r²SCAN+rVV10 predicts that LaMg3Bi3 (space group R-3) has a theoretical direct band gap with SOC of 0.96 eV.

r2SCAN meta-GGA gives TlAgV2O6 (space group C2/c) a theoretical direct band gap with SOC of 2.37 eV.

r²SCAN+rVV10 gives TlScIn2Br6 (space group #148) a theoretical direct band gap with SOC of 2.66 eV.

r²SCAN+rVV10 gives K4Cu2SbAs (space group Amm2) a theoretical direct band gap with SOC of 1.36 eV.

r²SCAN+rVV10 gives K3Ag3Ta2S8 (space group #15) a theoretical direct band gap with SOC of 2.50 eV.

r²SCAN+rVV10 gives VHTeSe (space group #160) a theoretical direct band gap with SOC of 1.21 eV.

r²SCAN+rVV10 gives Cs2TlGe2I7 (space group #12) a theoretical direct band gap with SOC of 0.91 eV.

r2SCAN meta-GGA predicts that BaAl2TeO6 (space group #15) has a theoretical direct band gap with SOC of 3.74 eV.

r2SCAN meta-GGA gives RbTl2Rh3F12 (space group #166) a theoretical direct band gap with SOC of 1.36 eV.

r²SCAN+rVV10 predicts that Rb3YBi2S6 (space group #12) has a theoretical direct band gap with SOC of 1.83 eV.

r²SCAN+rVV10 gives Rb3Tl3CaCl8 (space group #166) a theoretical direct band gap with SOC of 4.19 eV.

r2SCAN meta-GGA predicts that Sr2WN3 (space group #2) has a theoretical direct band gap with SOC of 1.19 eV.

r²SCAN+rVV10 predicts that AcGaSe2 (space group #11) has a theoretical direct band gap with SOC of 2.23 eV.

r2SCAN meta-GGA gives TlBiF6 (space group #163) a theoretical direct band gap with SOC of 3.04 eV.

r²SCAN+rVV10 predicts that KI2 (space group #12) has a theoretical direct band gap with SOC of 1.80 eV.

r²SCAN+rVV10 gives Cs3LaI6 (space group #84) a theoretical direct band gap with SOC of 3.42 eV.

r²SCAN+rVV10 gives LiTl2SbSe4 (space group #82) a theoretical direct band gap with SOC of 1.43 eV.

r2SCAN meta-GGA predicts that LiAgPb2F6 (space group #148) has a theoretical direct band gap with SOC of 3.42 eV.

r2SCAN meta-GGA gives Rb3KBi2O5 (space group #8) a theoretical direct band gap with SOC of 3.33 eV.

r²SCAN+rVV10 predicts that BaBi2O4 (space group #166) has a theoretical direct band gap with SOC of 2.76 eV.

r2SCAN meta-GGA predicts that KSrYWO6 (space group #216) has a theoretical direct band gap with SOC of 2.91 eV.

r2SCAN meta-GGA predicts that KSb2O4H2Te2 (space group R-3) has a theoretical direct band gap with SOC of 0.57 eV.

r²SCAN+rVV10 predicts that ordered Cs0.5Na0.5SnI3 (space group #146) has a theoretical direct band gap with SOC of 1.05 eV.

r²SCAN+rVV10 gives Ba2SnSbAs (space group #11) a theoretical direct band gap with SOC of 0.55 eV.

r²SCAN+rVV10 gives Cd4AsTe2I (space group I-42m) a theoretical direct band gap with SOC of 0.90 eV.

r2SCAN meta-GGA predicts that BiSc2TaO8 (space group Cmmm) has a theoretical direct band gap with SOC of 0.95 eV.

r²SCAN+rVV10 gives C10H8Br4N2Pt (space group #7) a theoretical direct band gap with SOC of 2.22 eV.

r²SCAN+rVV10 gives BaPbI4 (space group C2/m) a theoretical direct band gap with SOC of 2.47 eV.

r2SCAN meta-GGA gives AuScO2 (space group #166) a theoretical direct band gap with SOC of 2.05 eV.

r2SCAN meta-GGA predicts that Ca4Ta2O9 (space group #14) has a theoretical direct band gap with SOC of 4.47 eV.

r2SCAN meta-GGA gives ordered Hf0.5Zr0.5CoSb (space group #6) a theoretical direct band gap with SOC of 1.28 eV.

r2SCAN meta-GGA predicts that TaAsO4 (space group Pc) has a theoretical direct band gap with SOC of 3.20 eV.